Q: What does RPBE give for Si solute at the bcc Mo Σ5 (001) twist grain boundary (one impurity atom per 0.99 nm²) (remark: the same calculation in r2SCAN missed its lab check)?
A: The energy change on moving the solute from a substitutional site in bulk Mo to the most stable segregation site is -0.87 eV.